compound  symmetry  case  functional  remark  result
Pd$_6$Sb$_2$Si  #157  Bi substitutional on Sb, 1 in 12  SevenNet-0 (machine-learned potential)  -  substitution energy 0.59 eV
Ca$_6$FNSiSn  #216  -  r²SCAN  -  volume 22.6 Å³/atom
Zr2MoAu  P4/mmm  (110) surface, 4.8 Å film  optB88-vdW  doubtful: it includes the strain energy of another functional's geometry  surface energy 1.77 J/m2
AlB$_2$CoMn  #38  -  SevenNet-l3i5 (machine-learned potential)  -  energy of formation -0.49 eV/atom
chalcopyrite CdSb$_2$Sn  -  (110) slab, 13.8 Å film  r²SCAN  -  electron affinity 4.39 eV
Ta2Sn3SSe9  P3m1  neutral Ta vacancy (site 1 of 2), 45-atom cell  r2SCAN+D3(BJ)  -  mean outward shift of the defect site's first shell of neighbours -0.023 Å; largest shift of a host atom 0.191 Å
SbScSeTe$_2$  -  Bi substitutional on Se in a sheet, 1 in 4  PET-OMAD-S (machine-learned potential)  -  substitution energy 2.35 eV
Mo3PtSe2S2Te4  Cm  -  GGA-PBEsol  -  volume 22.1 Å³/atom
ClHgTe  #2  2D sheet, 4 layers  mBEEF  -  hole mass (harmonic mean over directions) 0.234 m_e
NbRu$_3$  #139  Co substitutional on Ru (site 2 of 2), 1 in 24  r²SCAN  -  substitution energy 0.29 eV
Ba2ZrSnO6  I4/mmm  S substituting for O, 1 in 18  GGA-PBEsol  -  substitution energy 3.71 eV
BaPdInSn2  I4mm  (100) surface, 7.3 Å film  DFT-LDA  doubtful: it includes the strain energy of another functional's geometry  surface energy 0.90 J/m2
PbZrO3  Imma  Ga substituting for Pb, 1 in 8  SevenNet-0 (machine-learned potential)  -  substitution energy 0.82 eV
Ga2SSeTe  Cc  (010) face, d_slab = 10.3 Å  r2SCAN-L  doubtful: it includes the strain energy of another functional's geometry  surface energy 0.56 J/m2
AsBi$_3$Se$_3$  #11  (010) slab, 10.5 Å film  GGA-PBEsol  -  electron affinity 4.59 eV
Co$_8$Ta  #139  (110) slab, 10.6 Å film  GGA-PBEsol  -  work function 4.68 eV
Ag$_2$CdGa$_2$S$_8$Zn$_3$  #1  Te substitutional on S (site 2 of 8), 1 in 16  HSE  -  lattice constant a 6.501 Å; lattice constant b 6.779 Å; lattice constant c 7.998 Å; mean distance from the doped site to its 4 nearest neighbours 2.631 Å; change in volume per atom 2.305 %
magnesium germanium phosphide  #115  -  r²SCAN  -  lattice constant a 3.846 Å; lattice constant c 5.920 Å
Al$_2$Cu$_2$NiPtTa$_2$  #115  -  HSE  -  volume 14.2 Å³/atom
CaMnF6  P312  Bi substituting for Ca, 1 in 6  r2SCAN+rVV10  -  net spin moment of the cell 19 μB; largest spin moment on one atom 2.721 μB
In$_3$La$_3$Rh$_2$  #189  (10-10) slab, 13.2 Å film  r2SCAN+SOC  doubtful: it includes the strain energy of another functional's geometry  surface energy 0.99 J/m2
2H-cuprous aluminate  #194  (10-10) slab, 7.4 Å film  BEEF-vdW  doubtful: it includes the strain energy of another functional's geometry  surface energy 0.95 J/m2
Al$_6$AuGe$_4$La$_2$  #166  (10-11) slab, 11.0 Å film  r²SCAN  -  work function 3.45 eV
MnN$_2$Ni  #122  (110) slab, 6.0 Å film  r²SCAN  -  mean distance to the nearest neighbour 1.751 Å; distance between the film's outermost nuclei 4.742 Å; shortest distance between two atoms 1.643 Å